{"compound": "P42/mnm GeO2(100) on Pnma GeS(100)", "method": "r²SCAN+rVV10", "W_sep [J/m^2]": 0.316, "shortest interatomic distance across the interface [Å]": 2.98, "interface dipole (ID) [eV]": 0.755}
{"compound": "ML PtTe₂ on a Bi (01-12) electrode", "method": "r²SCAN+rVV10 with HSE06 band edges", "remark": "this method failed a lab check: a barrier's change between two contacts, against spectra", "φ_Bn [eV]": 0.578, "φ_Bp [eV]": 0.0735}
{"compound": "Fm-3m PtIn2(111) on P63mc AlN(10-10)", "method": "r²SCAN+rVV10", "shortest interatomic distance across the interface [Å]": 2.18, "interface dipole (ID) [eV]": 0.152}
{"compound": "ZnTe (110)/cubic CdSe (110) heterointerface", "method": "r²SCAN+rVV10 with HSE06 band edges", "valence band offset of ZnTe with respect to CdSe [eV]": 0.821, "conduction band offset of ZnTe with respect to CdSe [eV]": 1.47, "lab value": "the interface of ZnTe with CdSe: valence band offset 0.7 eV (ZnTe's edge is the higher, derived from conduction offset and gaps), conduction band offset 1.35 eV (ZnTe's edge is the higher, film)"}
{"compound": "Ir₃Hf gate electrode on a-HfO₂", "method": "r²SCAN with HSE06 band edges", "remark": "a learned potential made the glass; doubtful", "φ_Bp [eV]": 3.62}
{"compound": "TbHg (100) on top of BaO (100)", "method": "r²SCAN+rVV10", "remark": "this method failed a lab check: work of separation", "W_sep [J/m^2]": 1.05}
{"compound": "SrF₂ (110)/BaSrTi₂O₆ (110) [perovskite (100)] heterointerface, lattice match 2", "method": "r²SCAN+rVV10 with HSE06 band edges", "valence band offset of SrF₂ with respect to BaSrTi₂O₆ [eV]": -2.55, "conduction band offset of SrF₂ with respect to BaSrTi₂O₆ [eV]": 3.21}
{"compound": "GaAs (110)/ScAlN₂ (010) [wurtzite (10-10)] heterointerface, lattice match 2", "method": "r²SCAN+rVV10 with HSE06 band edges", "valence band offset of GaAs with respect to ScAlN₂ [eV]": 2.10, "conduction band offset of GaAs with respect to ScAlN₂ [eV]": -0.799}
{"compound": "Sb₂Te₃ (0001)/RbN₃ (100) heterointerface", "method": "r²SCAN+rVV10 with HSE06 band edges", "valence band offset of Sb₂Te₃ with respect to RbN₃ [eV]": 1.60, "conduction band offset of Sb₂Te₃ with respect to RbN₃ [eV]": -3.75}
{"compound": "PbTiO₃/NaSb₀.₅Ta₀.₅O₃ heterojunction, pseudomorphic on LaAl₀.₅Ga₀.₅O₃(001)", "method": "a dielectric-dependent hybrid+SOC", "remark": "this method failed a lab check: barrier for electrons", "conduction band offset of NaSb0.5Ta0.5O3 with respect to PbTiO3 [eV]": 1.24}
{"compound": "YGe (111) on top of CaS (100)", "method": "r²SCAN+rVV10", "shortest interatomic distance across the interface [Å]": 2.81, "interface dipole (ID) [eV]": 1.03}
{"compound": "CuSe₂ (010) on top of SnO₂ (101)", "method": "r²SCAN+rVV10", "remark": "this method failed a lab check: work of separation", "W_sep [J/m^2]": 0.491}
{"compound": "Mg₄As₂O₉", "space_group": "P-3c1", "system": "partner: Ag(111)", "method": "r²SCAN+rVV10", "r2SCAN+rVV10 work of adhesion W_ad with Ag(111) [J/m^2]": 0.79, "W_ad/W_coh with Ag(111) (r²SCAN+rVV10)": 0.34, "interface energy with Ag(111) (r2SCAN+rVV10) [J/m^2]": 1.60}
{"compound": "hexagonal La (0001)/CaMg₂Bi₂ (0001) Schottky contact", "method": "r²SCAN+rVV10 with HSE06 band edges", "remark": "this method failed a lab check: a barrier's change between two metals on one substrate", "φ_Bn [eV]": 0.406}
{"compound": "Fm-3m Li2S(110) on Pm-3m PbTiO3(110)", "method": "r²SCAN+rVV10", "shortest interatomic distance across the interface [Å]": 1.91, "interface dipole (ID) [eV]": 0.827}
{"compound": "LuMg (100) on top of hexagonal GaN (10-10), lattice match 2", "method": "r²SCAN+rVV10", "remark": "this method failed a lab check: work of separation", "W_sep [J/m^2]": 2.90}
{"compound": "P-31c Ti6O(0001) on F-43m AlSb(111)A, fit 2", "method": "r²SCAN+rVV10", "shortest interatomic distance across the interface [Å]": 2.66, "interface dipole (ID) [eV]": 0.873}
{"compound": "Al (111)/Sr₂NI (10-14) Schottky contact", "method": "r²SCAN+rVV10 with HSE06 band edges", "remark": "this method failed a lab check: a barrier's change between two metals on one substrate", "φ_Bn [eV]": 0.776, "φ_Bp [eV]": 2.02}
{"compound": "monoclinic Al₂O₃ (100) on top of tetragonal HfO₂ (001)", "method": "r²SCAN+rVV10", "W_sep [J/m^2]": 0.473, "shortest interatomic distance across the interface [Å]": 1.95, "interface dipole (ID) [eV]": 0.0691}
{"compound": "Mn2Fe3Ge", "space_group": "P63/mmc", "method": "r2SCAN meta-GGA", "V/N [Å³/atom]": 13}
{"compound": "NbC (100) on top of YP (100)", "method": "r²SCAN+rVV10", "W_sep [J/m^2]": 1.08, "shortest interatomic distance across the interface [Å]": 2.63, "work function of NbC minus that of YP [eV]": -0.351}
{"compound": "ZnSe (110) on top of ZnGa₂O₄ (110)", "method": "r²SCAN+rVV10", "W_sep [J/m^2]": 0.956, "shortest interatomic distance across the interface [Å]": 1.97, "interface dipole (ID) [eV]": -0.0168}
{"compound": "P4/mbm Mo3B2(100) on Fd-3m C(111), fit 3", "method": "r²SCAN+rVV10 with HSE06 band edges", "remark": "this method failed a lab check: a barrier's change between two metals on one substrate", "φ_Bn [eV]": 4.16, "φ_Bp [eV]": 1.14}
{"compound": "Ti₃Al (0001) on top of BeTe (110)", "method": "r²SCAN+rVV10", "shortest interatomic distance across the interface [Å]": 2.40, "interface dipole (ID) [eV]": 0.228}
{"compound": "Co (0001)/YVO₄ (100) (zircon type) interface", "method": "r²SCAN+rVV10", "equilibrium interfacial distance d_0 [Å]": 1.73}
{"compound": "Fm-3m PbSe(100) on F-43m BeS(100)", "method": "r²SCAN+rVV10 with HSE06 band edges", "valence band offset of PbSe with respect to BeS [eV]": 1.57, "conduction band offset of PbSe with respect to BeS [eV]": -2.20}
{"compound": "LiCuMg₃S₄", "space_group": "R3m", "method": "r2SCAN meta-GGA", "modulus of rigidity (G) [GPa]": 48, "Young's modulus (Y) [GPa]": 120}
{"compound": "Ag (100) on top of Sr₃Sn₂O₇ (100)", "method": "r²SCAN+rVV10", "remark": "this method failed a lab check: work of separation", "W_sep [J/m^2]": 0.763}
{"compound": "HoRh (100) on top of AlSb (110)", "method": "r²SCAN+rVV10", "remark": "this method failed a lab check: work of separation", "W_sep [J/m^2]": 2.99}
{"compound": "Cr (110)/ThO₂ (110) (fluorite type) interface", "method": "r²SCAN+rVV10", "remark": "this method failed a lab check: a work of adhesion's change between two substrates", "wetting angle θ [deg]": 120}
{"compound": "Sc5HfN5", "space_group": "C2/m", "method": "r2SCAN meta-GGA", "B_0 [GPa]": 193}
{"compound": "Hf₃TaO", "space_group": "Pm-3m", "method": "r2SCAN meta-GGA", "remark": "the crystal is unstable", "−ΔE for reaction with Mg(s) [eV per Mg atom]": 1.19}